Calculated properties

Within HISS, a near-interface O dangling bond back-bonded to two Hf for amorphous HfO₂ on monolayer WS₂ (1.2 angstroms inside the HfO₂ (amorphous) from interface 2) (remark: one site in one model; a metastable level in HSE06; the defect moves or rebonds away from this site; the same calculation in HSE06 missed its lab check) is found to have a CTL (+1/0) referenced to the VBM of single-layer WS₂ of 0.58 eV.